First-principles data

[r²SCAN] hcp Ru (11-24)[1-100] symmetric tilt grain boundary containing Ag, one impurity atom per 0.65 nm² (remark: only its sign was checked against measurements; the host has moments that may be an artifact): Rice-Wang ΔW_sep per solute, most favorable free-surface site on either side of the fracture (< 0 embrittling) = -1.40 eV, Δ(2γ_int), solute at its most stable site on either fracture surface = -0.35 J/m^2
[r²SCAN] Pd segregant at the N-terminated Mo(110)/TiN(111) coincidence interface, area per solute 0.98 nm², supercell with 14:13 surface cells, rotation angle 0.8°, in-plane strains in TiN of 0.2% and -2.7% (remark: this method missed its lab check; an idealized interface, with no sites tried inside the TiN; the fracture surfaces are metastable): solute-induced change in the work of separation per solute atom in the Rice-Wang model, solute on the TiN side after fracture (negative = embrittling) = 0.80 eV, solute-induced change in the work of separation per unit area, with the solute left on the TiN fracture surface = 0.13 J/m^2
[GGA-PBEsol] fcc Cu Σ5 (001) twist grain boundary containing F, one impurity atom per 0.64 nm² (remark: only its sign in r2SCAN was checked against measurements): Rice-Wang ΔW_sep per solute, most favorable free-surface site on either side of the fracture (< 0 embrittling) = -1.92 eV